Computed values

Y2Ni3Si5 (space group Ibam), r2SCAN structure, axes c < a < b | HSE06 + Boltzmann transport with a constant mean free path (remark: the same calculation in r2SCAN missed its lab check) | ordinary weak-field Hall coefficient at 295 K (negative if electron-like) (field along a) 3.42 ×10⁻¹⁰ m³/C | ordinary weak-field Hall coefficient at 295 K (negative if electron-like) (field along b) 8.60 ×10⁻¹⁰ m³/C | ordinary weak-field Hall coefficient at 295 K (negative if electron-like) (field along c) 12.1 ×10⁻¹⁰ m³/C | ordinary weak-field Hall coefficient at 295 K (negative if electron-like) (averaged over directions) 8.04 ×10⁻¹⁰ m³/C
polar orthorhombic (Pca21) ZrO2 with Al on 6.25% of the cation sites and compensating vacancies on 1.56% of the O sites, with the dopants filling adjacent cation planes in turn, normal to the polar phase's b axis, stress-free, Zr30Al2O63 cell | LDA (remark: not checked against measurements) | theoretical band gap (counting any defect levels) 3.63 eV
interstitial H in amorphous In-Ga oxide (In:Ga = 1:5), 180-atom sample no. 4 | HISS (remark: a learned potential made the glass; not checked against measurements) | transition level below conduction band (+1/-1, between each charge's most stable site, counting only the hydride at -1) 0.09 eV | transition level below conduction band (+1/-1, between each charge's most stable site) 0.14 eV
C6H6 adsorbate on the silicon-terminated (111) face of TiSi2 in the C54 structure | detailed balance with unit sticking on optB88-vdW//rev-vdW-DF2 (remark: the same calculation in rev-vdW-DF2 missed its lab check on binding energies) | log10 of the desorption rate constant in s⁻¹ (200 °C) 9.6 | log10 of the desorption rate constant in s⁻¹ (300 °C) 10.5 | log10 of the desorption rate constant in s⁻¹ (400 °C) 11.1